Simulation summary

Crystal	System	Functional	Remark	Ga 1s binding energy shift in the initial-state approximation, relative to the Ga mean in the pristine film [eV]	Initial-state chemical shift of the Ga 1s XPS binding energy from the same atom's defect-free value [eV]
amorphous phase of InGaZnO4 (3 K/ps quench)	Ga atom (neighbours O at 1.78, 1.81, 1.86 and 2.00 Å; nearest metal Ga at 2.76 Å; 3.74 Å from the defect) at an O vacancy (charge +2; the missing O was bonded to 2 In, 1 Ga and 1 Zn; nearest metals Zn at 2.0 Å, In at 2.4 Å, Ga at 2.6 Å, In at 2.8 Å and Zn at 3.2 Å)	DFT-r2SCAN	not checked against measurements; a learned potential made the glass; without the cell's charged background, about 0.2 eV higher per unit of positive charge; with the core hole its sign may differ	0.37	0.61